Br₈P₂Pt (#12) by r2SCAN with spin–orbit coupling → hole-band spin splitting 0.00 meV, valence-band spin-splitting strength αv 0.00 eV Å, magnitude of the conduction-band spin splitting 0.00 meV, conduction-band spin-splitting constant α 0.00 eV Å
tungsten iron silicide W₂Fe₃Si (#194) by r2SCAN meta-GGA → net magnetization 1.22 μB per atom